First-principles data

Compound  Space group  System  Functional  Remark  Result
TiSi2  No. 70  Al substituting for Si, chemical potentials bounded by the elemental phases or spontaneous vacancy formation, competing compounds not considered  RPBE on r2SCAN geometries  not checked against measurements  solution energy (Ti-rich, Al from bulk Al) -0.41 eV; solution energy (Si-rich, Al from bulk Al) 0.37 eV
the reaction Ru(cymene)(tmm)(g) + 38 O3(g) → Ru(s) + 14 CO2(g) + 38 O2(g) + 10 H2O(g)  -  cymene: p-cymene, tmm: trimethylenemethane  rev-vdW-DF2  this method missed its lab check, putting depositions too far uphill  electronic reaction energy -128.65 eV; reaction free energy with each gas at 1 bar (200 °C) -143.96 eV; reaction free energy with each gas at 1 bar (300 °C) -147.29 eV; reaction free energy with each gas at 1 bar (400 °C) -150.53 eV
InGaZnO4 in the amorphous phase  -  O atom (of a hydroxyl; neighbours In at 2.13 Å (which has 5 O), In at 2.19 Å (6 O); H at 0.979 Å; 0.98 Å from the defect) at interstitial H (charge +1; as a hydroxyl; nearest metals Zn at 2.3 Å, In at 2.5 Å, In at 2.6 Å, Ga at 2.8 Å and Zn at 3.0 Å), broadening = 1 eV, energy calibrated to expt. ZnO peak  r2SCAN with a full core hole  such values missed their lab check; a learned potential made the glass  onset of the O K-edge absorption (where the cross-section reaches 0.25 Mb) 533.22 eV; centroid of the O K-edge absorption (over 528 to 548 eV) 539.02 eV; peak energy of the O K-edge absorption (1st of 2 peaks) 535.6 eV; peak energy of the O K-edge absorption (2nd of 2 peaks) 539.9 eV
gas-phase ion-pair formation e⁻ + HfCl3(NHMe) → HfCl3⁻ + NHMe⁺ (rearranged) + e⁻  -  -  B2GP-PLYP-D3(BJ)//ωB97X-D3(BJ)  not checked against measurements  thermochemical threshold energy at 0 K 9.11 eV
4H-SiC  -  C–P complex (C_i–P_Si), 4H polytype, charge +1, spin 1, on the hexagonal site of Si, about Cs symmetry, nucleus: P with 4 C at 1.70 to 1.82 Å, part of the defect, 2.61 Å from the atom with the most spin  r2SCAN on HSE06 geometries  the isotropic part lacks core polarization  isotropic ³¹P hyperfine coupling a 170 MHz; axial ³¹P hyperfine coupling b (A∥ = a + 2b) 9.69 MHz
the reaction TiCpCl3(g) + 3/2 [AlCl3]2(g) + 9/2 H2(g) → TiAl(s) + AlCp(g) + AlCl3(g) + 9 HCl(g)  -  -  ωB97M-V with measured sublimation enthalpies and rev-vdW-DF2's formation energy of the solid  this method missed its lab check  reaction enthalpy at 298 K 11.99 eV
wurtzite-type GaN with gadolinium substituted on 33.3% of the cation sites  -  (0001) epitaxial film, -1% biaxial strain, alloy modeled by one Ga32Gd16N48 SQS  DFT-LDA  not checked against measurements  longitudinal sound speed along c at open circuit 5.89 km/s
wurtzite BeO  No. 186  F substituting for O, direction-averaged, q = +1, n_def = 1e20 cm⁻³, carrier-phonon scattering not included  PBEsol (partly with r2SCAN force constants) + T-matrix and Boltzmann transport  the same calculation in r2SCAN missed its lab check on dopants that give free carriers  lattice thermal conductivity at 300 K (with only the defect's mass change) 361 W/(m K)
hydroxylated (-111) face of monoclinic-phase HfO2 with singly coordinated OH at 2.3 nm⁻² and bridging OH at 2.3 nm⁻²  -  band of the C-O stretch of CO bonded to Mo (the higher in wavenumber of 2 such; one mode per cell) at the reacting site after the step Mo(CO)6 → Mo(CO)5* + CO, 1.3 nm² supercell  r2SCAN+rVV10  such values missed their lab check in r2SCAN+rVV10; the product may have lower forms  harmonic wavenumber 2131 cm-1; harmonic wavenumber with D in place of H 2132 cm-1
single Ni adatom on θ-TaN(0001), with a full layer of NH in the places of the next N  -  -  transition-state theory on rev-vdW-DF2  the same calculation in r2SCAN+rVV10 missed its lab check on barriers; an idealized termination  rate per path of hopping in the easiest direction (25 °C) 6.9 s⁻¹; rate per path of hopping in the easiest direction (100 °C) 1900 s⁻¹; rate per path of hopping in the easiest direction (250 °C) 1.1e+06 s⁻¹; rate per path of hopping in the easiest direction (400 °C) 4e+07 s⁻¹
atomic H adlayer on Si/Ti-terminated Ti5Si3(0001)  -  1.44 nm² surface supercell  r2SCAN+rVV10//rev-vdW-DF2  not checked against measurements; lies above a mixture of thinner and denser layers in rev-vdW-DF2; run without spin, with rev-vdW-DF2's change with spin added; the program warned about an electronic state  mean formation energy per adsorbate (10.4 per nm², against H2(g)) -0.55 eV; mean formation energy per adsorbate (16.7 per nm², against H2(g)) -0.39 eV
alpha-quartz SiO2  P3221  Ga on Si's site, net spin 2 μB at charge +1 and 1 μB at charge 0, in a metastable form at charge 0  HISS  such values missed their lab check  vertical emission energy if radiative (electron capture at charge +1) 6.61 eV; vertical photoionization energy (hole release from charge +1) 2.36 eV
CH3OH(ads) → CH3(ads) + OH(ads) on mixed-terminated (Al/Ni) NiAl(110)  -  -  optB88-vdW//rev-vdW-DF2  the same calculation in rev-vdW-DF2 missed its lab check; a structure isn't fully relaxed  activation barrier from the adsorbed reactant 1.25 eV; energy of the transition state relative to the gas-phase reactant 0.49 eV
the gas-phase abstraction Ru(cymene)(chd) + H → Ru(cyclo[C(CH(CH2)(CH3))CHCHC(CH3)CHCH])(chd) + H2  -  chd: 1,3-cyclohexadiene, cymene: p-cymene  ωB97M-V//ωB97X-D3(BJ)  -  Eckart tunneling factor at the highest transition state (100 °C) 3.9; Eckart tunneling factor at the highest transition state (200 °C) 2.2; Eckart tunneling factor at the highest transition state (300 °C) 1.7; Eckart tunneling factor at the highest transition state (400 °C) 1.5
NiSi  No. 62  stoichiometric composition  PBEsol + transition-state theory with r2SCAN vibrations  the same calculation in r2SCAN missed its lab check on diffusion in compounds; a lower path may exist  Arrhenius activation energy at 300 °C of the net-transport (not tracer) diffusivity of Ni (along c) 3.29 eV; log10 of the net-transport (not tracer) diffusivity of Ni in cm²/s at 100 °C (along c) -43.6; log10 of the net-transport (not tracer) diffusivity of Ni in cm²/s at 300 °C (along c) -28.1; log10 of the net-transport (not tracer) diffusivity of Ni in cm²/s at 400 °C (along c) -23.8
polar orthorhombic (Pca21) ZrO2 with Al on 6.25% of the cation sites and F on 3.12% of the anion sites  -  stress-free, one quasi-random Zr30Al2O62F2 cell, uniform polarization reversal with the polar and spacer layers swapping roles  HSE06 on r2SCAN+rVV10 geometries  -  theoretical band gap (at the transition state) 5.7 eV